{"formula": "α-quartz SiO2", "sg": "P3_221", "case": "vacancy–carbon complex (V_O–C_Si), charge -1, spin 1/2, about C1 symmetry, nucleus: O with 1 C at 1.38 Å and 1 Si at 1.64 Å, 1.38 Å from the atom with the most spin", "xc": "hybrid DFT (HSE06)", "smallest-magnitude principal value of the ¹⁷O hyperfine tensor [MHz]": -11.7, "¹⁷O A-tensor eigenvalue of intermediate magnitude [MHz]": -12.9, "oxygen-17 hyperfine interaction tensor eigenvalue farthest from zero [MHz]": -50.6, "A_iso^core(¹⁷O) [MHz]": 8.09}
{"formula": "monoclinic HfO2", "case": "vacancy on the oxygen sublattice, charge -1, spin 1/2, on the O site with 4 Hf at a mean 2.20 Å, about C1 symmetry, nucleus: O with 3 Hf at 2.02 to 2.10 Å, 2.08 Å from the atom with the most spin", "xc": "hybrid DFT (HSE06)", "smallest-magnitude principal value of the ¹⁷O hyperfine tensor [MHz]": -0.49, "¹⁷O A-tensor eigenvalue of intermediate magnitude [MHz]": -0.74, "oxygen-17 hyperfine interaction tensor eigenvalue farthest from zero [MHz]": -9.72, "A_iso^core(¹⁷O) [MHz]": 1.92}